Compound & Symmetry & Functional & Result \\
\hline
CsGaSb4Si2Se12 & I-42d & the study of doping limits (r²SCAN+rVV10, against HSE06's band edges) & depth of the n-type pinning level below the bottom of the conduction band 1.30 eV; p-type dopability limit above the valence band edge 1.23 eV; min(n-type doping limit below CBM, p-type doping limit above VBM) 1.23 eV \\
monoclinic Hf$_{11}$N$_{16}$Nb$_{5}$ & No. 8 & r2SCAN & ρ 11.61 g/cc; energy relative to competing phases 45 meV per atom; cohesive energy of the solid 7.32 eV/atom; density of states at the Fermi level 0.26 per eV per atom \\